Simulation summary

According to PET-MAD-S 1.6+D3(BJ) (machine-learned potential), Li₃PTeSe₃ (Cm) (+0.75% biaxial strain in the (100) plane) has a volume of 23.9 Å^3/atom.
According to DFT-PBEsol, Sr₂MgAg (P4mm) has a volume of 32.1 Å^3/atom.
According to DFT-PBEsol, Zn₄Hf₄Bi₃Sb (I4mm) has a volume of 21.4 Å^3/atom.
According to r2SCAN+rVV10, MoWSe₃Te (P3m1) has a volume of 21.8 Å^3/atom.